Q: What does r2SCAN give for the copper silicide Cu4Si (space group I4/m)?
A: The net magnetic moment is 0.00 μB per atom.